First-principles data

Ge(100)-(2×1):H with one H per dimer atom, reaction Ge-H* + AsH3 → Ge-AsH2* + H2, 1.28 nm² cell
functional: r2SCAN+rVV10
product-state length of the newly formed As–Ge bond: 2.44 Å